Computed values

| Formula | Space group | Case | Theory | Remark | Result |
|---|---|---|---|---|---|
| Nb$_2$O$_2$F$_3$ | No. 15 | sulfur at the oxygen position, 1 in every 8 substituted | HSE06 | - | density of states within about 0.4 eV of the Fermi level 0.042 states/eV per atom |
| AuLaO | No. 166 | - | PBEsol | - | elastic constant C13 76.77 GPa; elastic constant C33 106.0 GPa; elastic constant C44 51.19 GPa; Poisson's ratio (Hill average) 0.348; longitudinal speed of sound in a polycrystal 3.751 km/s; transverse speed of sound in a polycrystal 1.813 km/s |
| TiHfS$_2$Se$_2$ | No. 6 | nanosheet, layer count 3 | r2SCAN+D3(BJ) | - | cleavage energy 0.36 J/m2 |
| TlAlI4 | P21/c | neutral He interstitial, 24-atom cell | HSE06 | - | largest shift of a host atom 0.328 Å |
| LuFrS$_2$ | No. 194 | - | PET-MAD-S 1.6 (machine-learned potential) | - | energy of formation -2.00 eV/atom |
| Hf6PtSn | Pm-3 | Au substituting for Pt, 1 in 4 | HSE06 | doubtful: it includes the strain energy of another functional's geometry | substitution energy 1.09 eV |
| ilmenite-type lithium metaniobate | No. 148 | zinc at the niobium position, x_Zn = 12.5% | HSE06 | - | calculated gap between filled and empty levels 2.596 eV; net spin moment of the cell 3 μB; largest spin moment on one atom 0.860 μB |
| Bi$_2$O$_2$ClBr | No. 99 | hafnium at the bismuth position (site 2 of 2), 1 in every 8 substituted | PET-OMat-S+D3(BJ) (machine-learned potential) | - | substitution energy -3.75 eV |
| (0001) Mo$_4$Ta$_3$ surface | No. 166 | film thickness 19.5 Å | SCAN+rVV10 | - | density of states within about 0.2 eV of the Fermi level 0.694 states/eV per atom |
| PtSe | No. 84 | - | r2SCAN | - | lattice constant a 6.763 Å; lattice constant c 6.949 Å; density 11.46 g/cm³; mean distance to the nearest neighbour 2.442 Å; shortest distance between two atoms 2.433 Å |
| SnSi8C | R3m | (11-20) surface, 3.8 Å film | HSE06 | - | calculated smallest direct gap 1.208 eV |
| InNb$_2$ | No. 139 | - | SG4 | - | density of states within about 0.4 eV of the Fermi level 0.891 states/eV per atom |
| Ag$_6$Pd$_2$Pt | No. 12 | - | EAM (force field) | - | bulk modulus 138 GPa |
| tr6-calcium disilicide | - | neutral calcium vacancy, 24-atom cell, Si-rich growth conditions | optB86b-vdW | doubtful: it includes the strain energy of another functional's geometry | defect formation energy 1.47 eV |
| KBiSeTe | R3m | (11-20) surface, 10.9 Å film | r2SCAN | - | surface energy 0.39 J/m2 |
| (11$\bar{2}$0) BiIn$_2$NiPd surface | No. 156 | film thickness 6.7 Å | r2SCAN | - | mean distance to the nearest neighbour 2.649 Å; distance between the film's outermost nuclei 5.360 Å; shortest distance between two atoms 2.519 Å |
| Fe3Pt2 | - | (001) film, about 9 Å thick ({100} on the underlying cubic axes), with Ru for the outermost Fe | r2SCAN | - | net moment 1.54 μB/atom |
| (010) SnGe$_2$SeTe$_2$ surface | No. 8 | film thickness 6.3 Å | HSE06 | - | ionization energy 4.78 eV |
| NiCo$_2$HfSi$_5$ | No. 156 | tin at the silicon position (site 5 of 5), 1 in every 20 substituted | AM05 | - | density of states within about 0.4 eV of the Fermi level 0.385 states/eV per atom |
| Ir$_2$Ru$_3$Cu$_3$ | No. 164 | - | OFR2 | doubtful: it includes the strain energy of another functional's geometry | energy of formation 0.11 eV/atom |
| LaBaSi$_2$ | No. 11 | lutetium at the barium position, 1 in every 8 substituted | r2SCAN | - | substitution energy 0.60 eV |
| (001) GeSiO$_4$ surface | No. 113 | film thickness 5.6 Å | PBEsol | - | ionization energy 8.03 eV |
| SnGa$_3$Au$_4$Ca$_2$ | No. 21 | copper at the gold position (site 3 of 3), 1 in every 12 substituted | HSE06 | - | density of states within about 0.4 eV of the Fermi level 0.328 states/eV per atom |
| Pd3Ni3In14 | R3m | - | HSE06 | - | density of states within about 0.4 eV of the Fermi level 0.202 states/eV per atom |